Simulation summary

formula & space group & theory & remark & energy of mixing from RuSi and RuGe in the P213 structure [meV/atom] \\
\hline
GeRu4Si3 & R3, No. 146 & N12 & doubtful: it includes the strain energy of another functional's geometry & 7.515 \\